HISS predicts that oxygen vacancy with incorporated sulfur near the interface between amorphous SiO2 and the amorphous InGaZnO4 beneath it (distance from interface 1 into the amorphous InGaZnO4: 0.8 Å) (remark: one site in one model; the glass itself may hold the carrier; the passivant doesn't stay bonded at the defect; includes a wider rearrangement of the stack; an unsure charge correction; its depth differs with its charge; the same calculation in HSE06 missed its lab check) has a (+6/0) charge transition level above the a-InGaZnO4 VBM of 2.74 eV.
hybrid DFT (HSE06) predicts that near-interface N_O plus H in an a-Al2O3/a-InGaZnO4 stack (distance from interface 1 into the amorphous InGaZnO4: 0.2 Å) (remark: one site in one model; a metastable level; the glass itself may hold the carrier; the passivant doesn't stay bonded at the defect; includes a wider rearrangement of the stack; its depth differs with its charge; this method missed its lab check) has a (+5/+4) charge transition level above the a-InGaZnO4 VBM of 2.48 eV and a (+4/+3) charge transition level above the a-InGaZnO4 VBM of 2.44 eV.